| Crystal | System | Functional | Wiberg bond order between the central Si and the leaving O | IAO partial charge of the central Si [e] | Intrinsic atomic orbital (IAO) charge of the departing oxygen [e] |
|---|---|---|---|---|---|
| second intermediate in the aqueous cleavage of the Si-O bond of Si(OH)2F-OSi(OH)3 (a cluster model of SiO2) by water (helped by acetic acid) | 3 further explicit waters, etchant at 1 mol/L, associative path; at this point: adduct | ωB97M-V/SMD//B3LYP-D4 | 0.38 | 1.94 | -0.85 |